Calculated properties

We ran rev-vdW-DF2 on tetragonal TaMoN (P4/nmm, No. 129) and found that its softest optical mode frequency at q = 0 (negative if unstable) is 112.9 1/cm.

We ran HSE06 on cubic Pd3In (Pm-3m, No. 221) (under uniaxial strain of +2% in the [001] direction) and found that its softest optical mode frequency at q = 0 (negative if unstable) is 112.4 1/cm.

We ran vdW-DF on cubic Sr2AuAs (Fm-3m, No. 225) and found that its softest optical mode frequency at q = 0 (negative if unstable) is 62.99 1/cm.

We ran HSE12 on cubic NbCu3 (Pm-3m, No. 221) and found that its softest optical mode frequency at q = 0 (negative if unstable) is 64.31 1/cm.

When trigonal SnGe (P3m1, No. 156) (biaxially strained by +1.5% in the (11-20) plane, cell otherwise fixed) is calculated with GFN1-xTB (tight binding), the softest optical mode frequency at q = 0 (negative if unstable) is 25.34 1/cm.

We ran r2SCAN on triclinic SrAu2SiSSe3 (P1, No. 1) (in the SrAg2SiSSe3 lattice) and found that its softest optical mode frequency at q = 0 (negative if unstable) is 27.43 1/cm.

We ran r2SCAN on CaMgAu2 (P4/mmm) (+1.2% shear strain between [100] and [001]) and found that its softest optical mode frequency at q = 0 (negative if unstable) is 59.14 1/cm.

We ran PBEsol on orthorhombic Ta2WTiC4 (Amm2, No. 38) and found that its softest optical mode frequency at q = 0 (negative if unstable) is 72.89 1/cm, its electron-phonon coupling constant λ is 0.747 and its electronic MFP λe (T = 300 K) is 2.366 nm.

We ran PBEsol+D3 on orthorhombic SbN2F5 (Immm, No. 71) (remark: doubtful: it relaxed to a cell whose proportions differ from the given one's by over 8%) and found that its softest optical mode frequency at q = 0 (negative if unstable) is 61.86 1/cm.

We ran PET-OMAD-S+D3(BJ) (machine-learned potential) on monoclinic Al2SSe2 (Cc, No. 9) and found that its softest optical mode frequency at q = 0 (negative if unstable) is 67.21 1/cm.

We ran PBEsol on rhombohedral NaScPb2O6 (R3, No. 146) ((10-10) in-plane biaxial strain of -0.5%) and found that its softest optical mode frequency at q = 0 (negative if unstable) is 120.4 1/cm.

When trigonal Hg2Be4S3Se3 (P3m1, No. 156) is calculated with PBEsol, the softest optical mode frequency at q = 0 (negative if unstable) is 24.69 1/cm.

When tetragonal YRh2NiB (P4/mmm, No. 123) is calculated with optB88-vdW, the softest optical mode frequency at q = 0 (negative if unstable) is 78.79 1/cm.

When rhombohedral In2Al2P3Sb (R3m, No. 160) is calculated with PBEsol, the softest optical mode frequency at q = 0 (negative if unstable) is 40.86 1/cm.

We ran MACE-MPA-0 (machine-learned potential) on W2Nb5 (R-3m) (on the lattice of Ta2Nb5) and found that its softest optical mode frequency at q = 0 (negative if unstable) is 113.8 1/cm.

When tetragonal MgBeGe2As4 (I-4, No. 82) (in the MgBeGe2P4 lattice) is calculated with PBEsol, the softest optical mode frequency at q = 0 (negative if unstable) is 41.57 1/cm.

We ran PBEsol on tetragonal In3AlAs4 (P-4m2, No. 115) and found that its softest optical mode frequency at q = 0 (negative if unstable) is 45.80 1/cm, its isotropic average of the lattice thermal conductivity tensor at 300 K is 14.13 W/(m K), its κph(300 K) perpendicular to the c axis is 15.60 W/(m K), its κL along the c axis at 300 K is 11.19 W/(m K) and its directionally averaged lattice thermal conductivity at 300 K without isotope scattering is 14.15 W/(m K).

When Ba2InO3F (P4/nmm) (-2% biaxial strain in the (001) plane) is calculated with r2SCAN, the softest optical mode frequency at q = 0 (negative if unstable) is 41.89 1/cm, the mean electronic dielectric constant ε∞ is 3.591, the n_avg (long-wavelength limit, mean over directions) is 1.895 and the refractive index difference ne − no is -0.041.

When TaAu5 (C2/m) is calculated with PBEsol, the softest optical mode frequency at q = 0 (negative if unstable) is 42.86 1/cm.

We ran PET-OMat-S (machine-learned potential) on tetragonal Ti3Ag4 (I4/mmm, No. 139) and found that its softest optical mode frequency at q = 0 (negative if unstable) is 82.01 1/cm.

When rhombohedral TlBiSTe (R3m, No. 160) is calculated with LDA, the softest optical mode frequency at q = 0 (negative if unstable) is 49.75 1/cm.

We ran PBEsol on orthorhombic HfO2 (hafnia) (Pca21, No. 29) ((001) in-plane biaxial strain of -2%) and found that its softest optical mode frequency at q = 0 (negative if unstable) is 125.4 1/cm, its isotropic average of the lattice thermal conductivity tensor at 300 K is 13.98 W/(m K) and its directionally averaged lattice thermal conductivity at 300 K without isotope scattering is 14.03 W/(m K). When unstrained HfO2 (monoclinic, P21/c) is measured, the thermal conductivity is 1.14 W/(m K).

We ran r2SCAN on Mg2OS (Pmmn) (at 6 GPa) and found that its softest optical mode frequency at q = 0 (negative if unstable) is 132.8 1/cm, its isotropic average of the lattice thermal conductivity tensor at 300 K is 13.43 W/(m K) and its directionally averaged lattice thermal conductivity at 300 K without isotope scattering is 14.05 W/(m K).

We ran r2SCAN on cubic IrPtGe (F-43m, No. 216) and found that its softest optical mode frequency at q = 0 (negative if unstable) is 165.7 1/cm.